Computed values

Task: estimate the r²SCAN+rVV10 result for rutile TiO2 with 1 Al for Ti and 1 Sb for Ti in 16 formula units (lowest arrangement found, stress-free, space group Fmm2) (remark: not checked against measurements).
Answer: O character of the VBM 0.98 and relative contribution of Ti orbitals to the CB edge 0.94

Q: What does r²SCAN+rVV10 give for polar orthorhombic (Pca21) ZrO₂ with Y on 6.25% of the cation sites and compensating vacancies on 1.56% of the O sites ((111) film, equibiaxial strain 0%, one SQS realization, cell contents Zr₃₀Y₂O₆₃)?
A: The Y effective coordination number is 6.4, the mean interatomic distance from Y to its bonded neighbors is 2.261 Å, the Zr effective coordination number is 6.6, the mean interatomic distance from Zr to its bonded neighbors is 2.144 Å, the O effective coordination number is 3.4 and the mean interatomic distance from O to its bonded neighbors is 2.148 Å.

Q: What does RPBE give for a regular Al-O bond near the interface of amorphous Al2O3 on amorphous In3GaZn2O8 (2.8 Å into the amorphous Al2O3 from interface 2, total charge 0, reaction: among the atoms of Al-O + HF, a step that breaks O-Al, Al-O, Al-O and O-H and forms Al-O, Al-O and O-H) (remark: one path at one site in one model; a more direct path may be much lower; an end point may not be fully relaxed; more than one step, with one saddle converged; not checked against measurements)?
A: The transition-state energy relative to the isolated neutral site and gas-phase HF is 1.12 eV.

Q: What does HISS give for O vacancy with added S near the amorphous Al₂O₃/amorphous InGaZn₄O₇ interface (0.2 Å deep in a-Al₂O₃, measured from interface 1) (remark: one site in one model; a metastable level in HSE06; the glass itself may hold the carrier; includes a wider rearrangement of the stack; the same calculation in HSE06 missed its lab check)?
A: The ε(+4/+3) − E_VBM, a-InGaZn₄O₇ is 2.79 eV and the ε(+3/+2) − E_VBM, a-InGaZn₄O₇ is 0.50 eV.